| Compound | Symmetry | Case | Theory | Remark | Result |
|---|---|---|---|---|---|
| surface obtained by adding 3.4 HCl units per nm² to clean Si(100) with p(2×2) dimer buckling | - | recoil ejection of H from the surface, kick along the outward normal to the H atom, which has 1 H-Si bond to the surface and lies 0.52 Å below the highest atom, 1.18 nm² cell at 0 K | DFT (r2SCAN) | Bader's method divides the host's own bonds unreliably | average net atomic charge (Bader) per Si atom bonded to it before the recoil is applied 0.61 e |
| thermal ALD of TiAl on Al-terminated γ-TiAl(110) from TiCpCl3, then AlCl3, then H2 | - | doses: 10 Pa for 2 s then 100 Pa for 10 s then 100 Pa for 10 s, with 5 s purges | a mean-field microkinetic model on r²SCAN+rVV10//rev-vdW-DF2 (worse than guessing on published processes) | this model missed its lab check; the model has no sink for the precursor's carbon, so any that stays limits growth; saturation is unsure, as dense layers rebuild the surface; the slab's lower magnetic state isn't used; no growth of TiAl, with solid Ti7Cl16 favoured; that may be false, as this functional puts deposition too far uphill | net Al GPC at 100 °C 0.00 atoms/nm² |
| NiAl | Pm-3m | randomly distributed substitutional Cu on Ni sites, 11.8 per 100 lattice sites, or 24% of the Ni sites | r²SCAN on PBEsol geometries | - | N(EF) 0.29 states/(eV atom) |
| adsorbate-free Co(0001) | - | C atom (bonded to 2 H, O and C) of intact adsorbed BuOH, coverage 1.19 per nm² | PBEsol ΔSCF on r²SCAN+rVV10 geometries | its lab check passed, but had no case like this | C 1s core-level binding energy relative to EF (calibrated against one experimental peak) 286.35 eV |
| freestanding (110)-oriented ZrO2 thin film 8 cation layers thick, cut from the ferroelectric orthorhombic Pca2_1 phase | - | polar axis c, with 3 × (O replaced by 2 F) on each face per 37 Å² cell | one-shot HSE06 on r²SCAN+rVV10 orbitals and geometries | not checked against measurements; it may have no barrier to the lower form; only metastable | surface formation energy (mean of both faces, relative to the crystal and free HF and H2O at 0 K) -0.98 J m-2; relative energy ΔE with the bulk m-phase (P21/c) and isolated HF and H2O at 0 K as reference states -222.8 meV per cation |
| α-Al2O3 | R-3c | Ge on Al's site next to La on Al's site, charge +2, spin 1/2, about C1 symmetry | DD-PBE0 on HSE06 geometries | - | total spin-up minus spin-down population of the Al atoms -0.02 electrons; total spin-up minus spin-down population of the Ge atoms 0.00 electrons; total spin-up minus spin-down population of the La atoms 0.03 electrons; total spin-up minus spin-down population of the O atoms 0.99 electrons |
| GeSe2 in the amorphous state | - | reaction Ge-Se + H2S → Ge-SH + H-Se of one molecule with one Ge-Se bond, at one 2.39 Å bond picked as typical, with the attacked Ge bonded to 4 Se, and the leaving Se to 2 Ge at an angle of 80° to the bond | PBE0-D3(BJ) on r²SCAN+rVV10 geometries | barely checked against measurements; a learned potential made the glass; probably about 0.2 eV too low, to judge by coupled cluster on molecules | saddle-point energy (isolated molecule + pristine glass taken as zero) 1.17 eV; barrier height from the molecule's lowest-energy configuration adjacent to the bond 0.97 eV |
| bare Ag(111) substrate | - | ordered monolayer of the carboxylic acid C12H22O2 (R-COOH → RCOO* + ½ H2, R = undec-10-enyl), 5.56 molecules per nm², 2 per cell | rev-vdW-DF2 | this kind of calculation missed its lab check; such tilts were far too large | avg. tail tilt vs. surface normal 28 deg |
| rs-GaN with 25 cation% Zn and 8.33 cation% W | - | stress-free, one quasi-random Ga32Zn12W4N48 cell | HSE06 on r²SCAN+rVV10 geometries | not checked against measurements | valence-band maximum relative to that of the wurtzite phase, aligned at the anions -0.76 eV; ΔEc relative to wurtzite (anion-aligned) 0.16 eV |
| HfO2 | Pca2_1 | C–Si complex (CO–SiHf), charge -2, at a 4-fold site of O, C1 symmetry, local vibrational mode: the highest of 2, mainly a stretch of Si-C | DFT (r2SCAN) | - | mode kinetic energy fraction on the defect C 0.76; mode kinetic energy fraction on the defect Si 0.11 |
| elementary step MoCl4* → MoCl3* + Cl* on the Si termination of Mo3Si(110) at 17.7 nm⁻² Mo precoverage | - | 1.35 nm² cell | optB88-vdW//rev-vdW-DF2 | the same calculation in rev-vdW-DF2 missed its lab check on clean surfaces' barriers; no saddle, as the path falls straight to the products; a reactant or product has no intact minimum | Ea,app along the proposed path (gas-phase reactant as reference) -7.58 eV |
| amorphous In-Ga-Zn oxide (In:Ga:Zn = 2:1:3) | - | O atom (bonded to 1 In, 1 Ga and 2 Zn; 3.41 Å from the defect) at an O vacancy (charge 0; the missing O was bonded to 2 In and 1 Zn; nearest metals Zn at 1.3 Å, In at 2.1 Å, In at 2.2 Å, Ga at 2.9 Å and Ga at 3.0 Å) | DFT (r2SCAN) | such values missed their lab check; a learned potential made the glass | ¹⁷O NMR quadrupolar coupling parameter C_Q -3.01 MHz; quadrupolar asymmetry parameter ηQ 0.84 |
| AlN(10-10) surface with each top-layer Al capped by one NH2 and each top-layer N by one H | - | band of the N-H stretch of weakly hydrogen-bonded NH bonded to Al and Hf (one mode per cell) at the reacting site after the step N-H* + Hf(NMe2)4 → N-Hf(NMe2)3* + HNMe2, 0.9 nm² cell | DFT-PBEsol | the product may have lower forms | wave number (harmonic) 3305 cm^-1 |
| thermal atomic layer deposition of Al3Sc on the Al/Sc-terminated Al3Sc(111) surface using Sc(Me-amd)3 followed by AlH(CH3)2 | - | doses: 10 Pa for 2 s then 100 Pa for 10 s, with 5 s purges, Me-amd: N,N'-dimethylacetamidinate | a mean-field microkinetic model on r²SCAN+rVV10//rev-vdW-DF2 (worse than guessing on published processes) | this model missed its lab check; the precursor already loosens a ligand as it lands; the model has no sink for the precursor's carbon, so any that stays limits growth; saturation is unsure, as dense layers rebuild the surface; the cycles deposit an excess of the co-reactant's metal, with solid C favoured; the co-reactant alone keeps depositing its own metal | net Al GPC at 400 °C 220000 atoms/nm²; net Sc GPC at 400 °C 0.00 atoms/nm² |
| cubic Y2O3 | Ia-3 | Sb substituting for Y (SbY), on the Y site with 6 O neighbours at a mean 2.28 Å, net spin 1 μB at charge -3 and 0 μB at charge -4 | DD-r²SCAN | it has rearranged away from the named sites; one charge is never the lowest (negative U); the same atoms are lower as another defect; the host also self-traps holes; such values missed their lab check | vertical optical emission energy, defect to valence band, charge -4 before capture 4.77 eV |
| reaction RuCp2* + O* → Ru(cyclo[CCHCHCHCH])(Cp)* + OH* on Ru(10-15) precovered with 8.9 O per nm² | - | 1.69 nm² cell | rev-vdW-DF2 | this method missed its lab check on clean surfaces' barriers; the layer has a lower arrangement that the search missed; the barrier may be far too high, as the path may not begin at the reactant's lowest pose; the layer rearranges into a higher form than its reference, and a lower one may exist; the search may have missed a lower arrangement of the layer; the clean surface's cell may differ in width | ΔEa,app (covered − clean), with gas-phase reference states 2.64 eV |